Computed values

## VAs₂ (C2/m)
DFT-r2SCAN results
isotropic shear modulus μ (Hill approximation): 100.9 GPa
VRH Young's modulus: 240.2 GPa
Poisson's ratio (Voigt–Reuss–Hill average): 0.191
longitudinal acoustic velocity (polycrystalline average): 6.169 km s⁻¹
S-wave velocity of the polycrystalline material: 3.813 km s⁻¹
Debye temperature from elastic constants: 496.6 K

## CsKFeGeTe₄ (I222)
PET-OMat-S (machine-learned potential) results
isotropic shear modulus μ (Hill approximation): 6.34 GPa
VRH Young's modulus: 16.75 GPa
maximum phonon frequency at Γ (simulation cell): 247.2 1/cm
mixing enthalpy with respect to I4̄2m K₂FeGeTe₄ and I4̄2m Cs₂FeGeTe₄: 9.316 meV atom⁻¹
Poisson's ratio (Voigt–Reuss–Hill average): 0.322
longitudinal acoustic velocity (polycrystalline average): 2.305 km s⁻¹

## Ca₂MgPAs (Cmc2₁)
PET-OMat-S (machine-learned potential) results
isotropic shear modulus μ (Hill approximation): 29.45 GPa
VRH Young's modulus: 72.87 GPa
Poisson's ratio (Voigt–Reuss–Hill average): 0.237
longitudinal acoustic velocity (polycrystalline average): 5.509 km s⁻¹
S-wave velocity of the polycrystalline material: 3.234 km s⁻¹
Debye temperature from elastic constants: 365.9 K

## WNbMo₄ (P3̄m1)
DFT-PBEsol results
isotropic shear modulus μ (Hill approximation): 118.1 GPa
VRH Young's modulus: 309.1 GPa
C11: 418.6 GPa
C12: 187.1 GPa
C13: 203.9 GPa
C33: 402.9 GPa

## Hf₂ZrTiN₄ (Pmmm)
MACE-MPA-0 (machine-learned potential) results
isotropic shear modulus μ (Hill approximation): 133.6 GPa
VRH Young's modulus: 344.1 GPa
Poisson's ratio (Voigt–Reuss–Hill average): 0.288
longitudinal acoustic velocity (polycrystalline average): 6.665 km s⁻¹
S-wave velocity of the polycrystalline material: 3.636 km s⁻¹
Debye temperature from elastic constants: 537.4 K

## Ge₄SSe₂Te (P2/m)
DFT-PBEsol results
isotropic shear modulus μ (Hill approximation): 46.90 GPa
VRH Young's modulus: 113.1 GPa
Poisson's ratio (Voigt–Reuss–Hill average): 0.206
longitudinal acoustic velocity (polycrystalline average): 4.695 km s⁻¹
S-wave velocity of the polycrystalline material: 2.857 km s⁻¹
Debye temperature from elastic constants: 335.5 K

## HgZn₂Se₃ (Imm2)
Stillinger-Weber (force field) results
isotropic shear modulus μ (Hill approximation): 24.00 GPa
VRH Young's modulus: 63.50 GPa
Poisson's ratio (Voigt–Reuss–Hill average): 0.323
longitudinal acoustic velocity (polycrystalline average): 3.776 km s⁻¹
S-wave velocity of the polycrystalline material: 1.932 km s⁻¹
Debye temperature from elastic constants: 222.0 K

## K₂Tl₃InBr₆ (C2)
PET-OMat-S (machine-learned potential) results
isotropic shear modulus μ (Hill approximation): 6.63 GPa
VRH Young's modulus: 17.30 GPa
maximum phonon frequency at Γ (simulation cell): 110.7 1/cm
mixing enthalpy with respect to Immm KTl₂Br₃ and Immm KIn₂Br₃: -0.028 meV atom⁻¹
Poisson's ratio (Voigt–Reuss–Hill average): 0.304
longitudinal acoustic velocity (polycrystalline average): 2.252 km s⁻¹